Calculated properties

When trigonal indium scandium nitride (InScN₂) (P3m1) is calculated with GW (G₀W₀@PBE), the calculated direct band gap is 2.312 eV.
When monoclinic GeSnO₂ (P2₁/m) is calculated with HSE06@PBE, the calculated band-gap energy is 1.1 eV.
We ran DFT (PBE) on monoclinic titanium tin sulfide (TiSnS₄) (P2/m) and found that its mean density of states in a window of roughly ±0.2 eV centred on EF is 0.168 states/eV per atom.
When a sheet of NbAsBr is calculated with DFT (PBE), the mean density of states in a window of roughly ±0.2 eV centred on EF is 1.024 states/eV per atom.